Computed values

- orthorhombic CuPtSb (Cmce, #64), (001) surface, film thickness 9.7 Å: LDA (remark: doubtful: it includes the strain energy of another functional's geometry) surface energy γ 1.79 J m-2
- half-Heusler ZrPdGe, (110) surface, film thickness 10.8 Å: GGA-PBEsol surface energy γ 2.08 J m-2
- In2PSb (P21/m), (010) surface, 11.0 Å film: MS0 (remark: doubtful: it includes the strain energy of another functional's geometry) surface energy γ 0.42 J m-2
- tetragonal CaMgSi2P4 (I-4, #82), (100) surface, film thickness 9.5 Å: r²SCAN (remark: doubtful: it includes the strain energy of another functional's geometry) surface energy γ 0.89 J m-2
- tetragonal Hf4Fe (I4/m, #87), (100) surface, film thickness 7.7 Å: HISS (remark: doubtful: it includes the strain energy of another functional's geometry) surface energy γ 2.26 J m-2
- tetragonal SrRhNiGa2 (I-4m2, #119), (100) surface, film thickness 8.2 Å: GGA-PBEsol surface energy γ 1.28 J m-2
- tetragonal NbPd (P4/mmm, #123), (110) surface, film thickness 9.8 Å: BLYP (remark: doubtful: it includes the strain energy of another functional's geometry) surface energy γ 1.52 J m-2
- tetragonal Pb4SnS5 (I4/m, #87), (100) surface, film thickness 13.9 Å: GGA-PBEsol surface energy γ 0.38 J m-2
- orthorhombic V3C2 (Cmcm, #63), (010) surface, film thickness 4.6 Å: r²SCAN+rVV10 surface energy γ 4.20 J m-2
- rhombohedral ordered Mg1.5Zn1.5La (R3m, #160), (11-20) surface, film thickness 5.0 Å: WC (remark: doubtful: it includes the strain energy of another functional's geometry) surface energy γ 1.15 J m-2
- PbSnS2 (P-3m1), (10-10) surface, 4.7 Å film: r²SCAN surface energy γ 0.19 J m-2
- rhombohedral Ga5N2As2Sb (R3m, #160), (11-20) surface, film thickness 3.7 Å: TM (remark: doubtful: it includes the strain energy of another functional's geometry) surface energy γ 0.20 J m-2
- orthorhombic CsCuS (Cmcm, #63), (100) surface, film thickness 5.3 Å: optPBE-vdW (remark: doubtful: it includes the strain energy of another functional's geometry) surface energy γ 0.28 J m-2
- NbCoP (Pnma), (010) surface, 5.4 Å film: PET-MAD-S 1.6 (machine-learned potential) surface energy γ 2.65 J m-2
- hexagonal Nb2CN (P63/mmc, #194), (11-20) surface, film thickness 6.2 Å: r²SCAN surface energy γ 2.39 J m-2
- MgYGe (I4/mmm), (001) surface, 22.7 Å film: HSEsol (remark: doubtful: it includes the strain energy of another functional's geometry) surface energy γ 0.99 J m-2
- rhombohedral MgLu2TiO6 (R-3, #148), (11-20) surface, film thickness 5.4 Å: HSE06 surface energy γ 1.08 J m-2
- tetragonal AgCu2 (I4/mmm, #139), (110) surface, film thickness 7.7 Å: GGA-PBEsol surface energy γ 1.45 J m-2
- rhombohedral Ta7Ir6 (R-3m, #166), (10-11) surface, film thickness 4.5 Å: GGA-PBEsol surface energy γ 3.10 J m-2
- orthorhombic SrCa2Au (Pnma, #62), (010) surface, film thickness 14.9 Å: GGA-PBEsol surface energy γ 0.49 J m-2
- Zn2WO4 (C2/c), (001) surface, 6.5 Å film: GGA-PBEsol (remark: doubtful: the cells may differ in a second way, such as a distortion that only some of them made, so their differences needn't come from the stated change) surface energy γ 0.81 J m-2
- rhombohedral BaHfAs2 (R-3m, #166), (11-20) surface, film thickness 10.0 Å: LDA (remark: doubtful: it includes the strain energy of another functional's geometry) surface energy γ 0.99 J m-2
- hexagonal LaAgPb (P63mc, #186), (11-20) surface, film thickness 9.7 Å: HISS+SOC (remark: doubtful: it includes the strain energy of another functional's geometry) surface energy γ 1.03 J m-2
- SrCa3Cu4 (P3m1), (11-20) surface, 8.3 Å film: r²SCAN surface energy γ 0.78 J m-2
- tetragonal Sc5Al3 (I4/mmm, #139), (100) surface, film thickness 10.9 Å: r²SCAN surface energy γ 1.31 J m-2
- HgSe (Pmmn), (001) surface, 6.4 Å film: GGA-PBEsol surface energy γ 0.33 J m-2
- trigonal NiAl5 (P-3m1, #164), (11-20) surface, film thickness 5.6 Å: r²SCAN surface energy γ 1.22 J m-2
- monoclinic PtGeSb (P21/c, #14), (010) surface, film thickness 9.7 Å: HSE06 (remark: doubtful: it includes the strain energy of another functional's geometry) surface energy γ 1.19 J m-2
- monoclinic BeZn3SeTe3 (Cm, #8), (010) surface, film thickness 8.3 Å: HSE06 surface energy γ 0.23 J m-2
- rock-salt neptunium monoantimonide, (001) surface, film thickness 18.4 Å: r²SCAN surface energy γ 0.63 J m-2
- tetragonal WPt5Zn4 (P4/mmm, #123), (110) surface, film thickness 7.9 Å: HSE06 (remark: doubtful: it includes the strain energy of another functional's geometry) surface energy γ 2.00 J m-2
- Mn2Rh6B (Fm-3m), (111) surface, 17.9 Å film: HSE06 (remark: doubtful: it includes the strain energy of another functional's geometry) surface energy γ 1.87 J m-2